Simulation summary

compound & space group & case & theory & remark & result \\
\hline
CuIrGeS4 & Imma & neutral H interstitial, 28-atom cell, from the pure elements & PET-OMat-S+D3(BJ) (machine-learned potential) & - & formation energy 0.80 eV \\
Sn5Ge9 & Cm & neutral Sn vacancy (site 2 of 5), 42-atom cell, Ge-rich & DFT-r2SCAN & - & formation energy 2.79 eV \\
tin platinum oxide SnPtO$_{4}$ & No. 65 & (100) facet, slab thickness = 9.8 Å & DFT-HSE06 & - & calculated band gap 0.52 eV \\
Bi3SbW2O12 & Cm & - & DFT-HSE06 & - & calculated band gap 2.78 eV \\
Rb$_{2}$MgCl$_{2}$Br$_{2}$ & No. 139 & - & DFT-HSE06 & - & lattice constant a 5.054 Å; lattice constant c 17.15 Å; density 3.229 g/cm³; mean distance to the nearest neighbour 2.840 Å; shortest distance between two atoms 2.527 Å \\
TlSe-type KInS$_{2}$ & - & neutral interstitial H atom, simulation box of 32 atoms & DFT-r2SCAN & - & largest shift of a host atom 0.122 Å \\
Pb3Ga3Ge2SbO14 & P321 & neutral Ga vacancy, 46-atom cell & DFT-r2SCAN & - & net spin moment of the cell 1 μB; largest spin moment on one atom 0.207 μB \\
lanthanum gold gallium germanide La$_{3}$AuGa$_{3}$Ge$_{2}$ & No. 189 & (10-10) facet, slab thickness = 6.3 Å & HISS & doubtful: it includes the strain energy of another functional's geometry & surface energy 0.84 J/m2 \\
Ti$_{3}$PdAl$_{2}$ intermetallic & No. 65 & (100) facet, slab thickness = 3.8 Å & DFT-r2SCAN & - & density of states within about 0.2 eV of the Fermi level 1.792 states/eV per atom \\
MoSTe & No. 156 & substitutional Se impurity at the S site (site 1 of 3), 1 of 12 replaced & PET-OMAD-S+D3(BJ) (machine-learned potential) & - & substitution energy 0.51 eV \\
ordered ZnIn$_{1.5}$Al$_{0.5}$O$_{4}$ & No. 166 & neutral Zn vacancy defect, 28-atom cell, chemical potentials of the pure elements & DFT-PBEsol & - & formation energy 6.26 eV \\
scandium germanide Sc$_{4}$Ge$_{3}$ & No. 220 & - & DFT-r2SCAN & - & formation energy -0.95 eV/atom \\
cobalt nickel sulfide CoNi$_{5}$S$_{8}$ & No. 119 & neutral interstitial S, simulation box of 28 atoms & DFT (LDA) & - & density of states within about 0.4 eV of the Fermi level 0.598 states/eV per atom \\
RhPt$_{2}$CuNi$_{4}$ intermetallic & No. 139 & - & r²SCAN+rVV10 & - & volume 12.3 Å³/atom \\
yttrium scandium nitride YSc$_{2}$N$_{3}$ & No. 59 & (100) facet, slab thickness = 9.7 Å & DFT-HSE06 & - & calculated smallest direct gap 1.573 eV \\
BaCaZn intermetallic & No. 12 & - & DFT-PBEsol & - & lowest optical phonon at the zone centre (negative if imaginary) 41.40 cm⁻¹ \\